DFT results

When chlorine interstitial (Cl_i) in a-In-Ga-Zn-O with In:Ga:Zn = 2:3:1 (at a site where it rests at charge -1 as a chloride ion, with Cl bonded to In at 2.62 Å, Ga at 2.66 Å, In at 2.69 Å, In at 2.72 Å, Fermi level at the conduction band minimum, against ½Cl2) is calculated with HISS (remark: a learned potential made the glass; not checked against measurements; one site in one model), the charged-state formation energy (q = -1) is -1.45 eV.
When CH₃C(CH)NH₂ adspecies on the Si termination of CoSi₂(111) is calculated with r2SCAN+rVV10//rev-vdW-DF2 (remark: the same calculation in rev-vdW-DF2 missed its lab check), the formation energy E_f with respect to gaseous CH₄, NH₃ and H₂ is 2.51 eV.
We ran RPBE//rev-vdW-DF2 on CH3NCH adsorbed on Mo(110) (remark: the same calculation in rev-vdW-DF2 missed its lab check) and found that its formation energy E_f with respect to gaseous CH₄, NH₃ and H₂ is 1.70 eV.
When an interstitial O2 molecule in amorphous In-Ga oxide (In:Ga = 1:5) (at a site beside a void where it rests at charge 0 as a triplet O2 molecule, with O bonded to no metal, and O bonded to Ga at 2.34 Å, Fermi level at the conduction band minimum, against O2 gas) is calculated with DD-PBE0 (remark: a learned potential made the glass; not checked against measurements, and a related check on crystals missed; without dispersion; one site in one model), the charged-state formation energy (q = 0) is 1.20 eV, the charged-state formation energy (q = -1) is -0.76 eV and the charged-state formation energy (q = -2) is -1.94 eV.
When Ta(CH₃NCH₂)(N(CH₃)₂) on Al₃Ta(110) terminated by aluminum is calculated with RPBE//rev-vdW-DF2 (remark: the same calculation in rev-vdW-DF2 missed its lab check), the formation energy w.r.t. Ta(s) + CH₄(g) + NH₃(g) + H₂(g) is 4.59 eV.
When Sc(CH3NC(CH3)NCH2)(Me-amd) adsorbed on Al/Sc-terminated Al3Sc(111) (Me-amd: N,N'-dimethylacetamidinate) is calculated with rev-vdW-DF2 (remark: this method missed its lab check), the formation energy w.r.t. Sc(s) + CH₄(g) + NH₃(g) + H₂(g) is 4.72 eV.
We ran HSE06 on an O vacancy near the interface of Al2O3 on Al0.25Ga0.75N(0001) (2.9 Å into the amorphous Al2O3 from interface 2, the N face, (000-1), of Al0.25Ga0.75N against Al2O3, at a site bonded to 3 Al, Fermi level at the VBM of Al0.25Ga0.75N, against O2 molecules) (remark: one site in one model; includes a wider rearrangement of the stack; a lower structure may be missing; not checked against measurements) and found that its ΔHf (q = +2) is 1.78 eV.
When Ta(CH3NCH2)(N(CH3)2)4 adsorbed on N-terminated ε-TaN(10-11) is calculated with RPBE//rev-vdW-DF2 (remark: the same calculation in rev-vdW-DF2 missed its lab check; some starts fell apart, so it may be short-lived), the formation energy w.r.t. Ta(s) + CH₄(g) + NH₃(g) + H₂(g) is 11.63 eV.